Ba₂Bi₆Rh (P3̄m1, no. 164) was studied in r2SCAN+rVV10, where its closest Rh–Bi contact distance equals 2.76 Å and its closest Ba–Bi contact distance equals 3.67 Å.

Within r²SCAN, Ba₂Li₂O₆Pt (R3̄m, no. 166) is found to have a μ_Pt of 0.61 μ_B and a μ_O of 0.17 μ_B.

Within r2SCAN+U+rVV10 shifted to the HSE06 gap, KHgMnBr5 (C2/c) is found to have a refractive index n (λ → ∞) of 1.95, a high-frequency dielectric constant of 3.79, a refractive index at a wavelength of 589 nm of 2.05, a long-wavelength Δn of 0.106, a birefringence at 589 nm of 0.133 and a direct absorption onset at α = 1 μm⁻¹ of 2.78 eV.

HfIr2 (C2/m) was studied in r²SCAN, where its Hf 5d projected DOS at the Fermi level (states/eV per Hf atom) equals 0.24 and its Ir 5d projected DOS at the Fermi level (states/eV per Ir atom) equals 0.37.

Within r²SCAN, RuS₈Ti₄ (C2/m, no. 12) is found to have a volume of 18 Å^3/atom.

CoCr₂Fe₃O₂₄P₆ (R3, no. 146) was studied in r2SCAN+U, where its Co 3d PDOS per atom integrated over occupied states equals 6.8, its Co 3d-band center vs. VBM (occupied states) equals -4.56 eV, its Fe 3d PDOS per atom integrated over occupied states equals 5.6, its Fe 3d-band center vs. VBM (occupied states) equals -5.49 eV, its Cr 3d PDOS per atom integrated over occupied states equals 4.0 and its Cr 3d-band center vs. VBM (occupied states) equals -2.37 eV.

Bi₄CaO₉ (P2/c, no. 13) was studied in r²SCAN, where its Eg (r2SCAN, no SOC) equals 1.44 eV.

AlPd₂SbZr₂ (I4̄2d, no. 122) was studied in r²SCAN, where its Al quadrupolar coupling magnitude equals 0.628 MHz, its max. NQR freq. (Al) equals 0.189 MHz, its Vzz(Sb) equals 1.60 ×10²¹ V/m², its ηQ(Sb) equals 0.00, its Sb quadrupolar coupling magnitude equals 21.0 MHz and its max. NQR freq. (Sb) equals 6.30 MHz.

Within r²SCAN, MoRh₈ (I4/mmm, no. 139) (remark: metallic, and in good metals electrons carry most of the heat) is found to have a ratio of bulk to shear moduli (K/G) of 1.76, a longitudinal elastic wave velocity (vl) of 6.38 km/s, a shear sound velocity of 3.63 km/s, an average sound velocity of 4.04 km/s, a Debye temperature θD of 500 K and a lower limit of lattice thermal conductivity of 1.3 W/mK.

In₃LaPd₂ (P6/mmm, no. 191) was studied in r²SCAN, where its Drude plasma frequency equals 5.51 eV, its root-mean-square Fermi velocity equals 7.58 ×10⁵ m/s, its product of electrical resistivity ρ and carrier mean free path λ equals 13.0 ×10⁻¹⁶ Ω m², its minimum plasma frequency equals 5.09 eV, its largest intraband plasma frequency equals 5.70 eV and its resistivity × MFP along the best axis equals 12.1 ×10⁻¹⁶ Ω m².

Na₃PuSe₆V₂ (C2/m, no. 12) was studied in r²SCAN, where its calculated direct band gap equals 0.16 eV and its calculated band gap with SOC equals 0.14 eV.

Within r²SCAN, Hf3As2 (Pnma) is found to have a bulk modulus B of 143 GPa.

AgF₁₁Te₂ (Ima2, no. 46) was studied in r²SCAN, where its effective mass of holes in the a direction equals 2.7 m_e, its hole effective mass along b equals 3.6 m_e and its m*h,∥c equals 4.9 m_e.

La₂Pd₃ScSn₄ (P4̄m2, no. 115) was studied in r²SCAN, where its closest Pd–Sn contact distance equals 2.65 Å, its closest Sc–Sn contact distance equals 2.85 Å and its closest La–Pd contact distance equals 3.42 Å.

Within r²SCAN, Ca₃O₅Si (P6₃mc, no. 186) is found to have a ⟨q_Bader⟩(Ca) of 1.58 e, a ⟨q_Bader⟩(Si) of 3.30 e and a ⟨q_Bader⟩(O) of -1.61 e.

Co₃Ir₂Pt₂ (C2/m, no. 12) was studied in r²SCAN, where its average atomic basin volume of cobalt from Bader analysis equals 9.9 Å^3, its average atomic basin volume of iridium from Bader analysis equals 15.6 Å^3 and its average atomic basin volume of platinum from Bader analysis equals 16.3 Å^3.